Q: What does rev-vdW-DF2 give for SiH(ads) on Mo(321) (supercell area of 1.11 nm²) (remark: at best metastable in rev-vdW-DF2)?
A: The electron work function at a surface coverage of 16.2 nm⁻² is 4.38 eV and the mean Bader charge per adsorbate at 16.2 per nm² is -0.11 e.

Task: estimate the r2SCAN result for an O atom (bonded to 3 Ga; to 1 In and 3 Ga without the defect; 3.65 Å from the defect) at interstitial H (charge -1; as H on metal; nearest metals Zn at 1.6 Å, In at 2.1 Å, Zn at 2.1 Å, Ga at 3.0 Å and In at 3.2 Å) in amorphous InGaZnO4 of low density (4.75 g/cm³) (remark: not checked against measurements; a learned potential made the glass; usually not the lowest form at this charge; without the cell's charged background, about 0.2 eV higher per unit of positive charge; with the core hole its sign may differ).
Answer: initial-state O 1s binding energy relative to the average for oxygen in the defect-free film 0.45 eV and initial-state oxygen 1s core-electron binding energy minus that of the same atom without the defect -0.33 eV

Task: estimate the PBEsol ΔSCF on r²SCAN+rVV10 geometries result for a C atom (in C4F3; bonded to F and C, and to 3 W of the surface) of reacted hexafluorobutadiene (split into 3 × F (on W) and C4F3 (on W)) on W(110) (clean surface) (0.88 nm⁻² coverage) (remark: its lab check passed, but had no case like this; other products may be lower).
Answer: binding energy of the C 1s photoemission line (zero at the Fermi level, calibrated using one measured line) 285.88 eV

Q: What does ωB97X-D3(BJ) give for the product complex of the gas-phase ligand exchange Al(N(CH3)2)3 + Al(CH3)3 → Al(N(CH3)2)2(CH3) + Al(N(CH3)2)(CH3)2 (spin multiplicity 1)?
A: The Al–N distance (bond broken in the reaction) is 1.97 angstrom, the Al-N Mayer bond order (bond broken by the reaction) is 0.64, the Al–C distance (bond broken in the reaction) is 3.87 angstrom, the Al-C Mayer bond order (bond broken by the reaction) is 0.00, the Al–C separation for the bond created by the reaction is 1.96 angstrom and the MBO(Al–C) for the bond formed during the reaction is 1.22.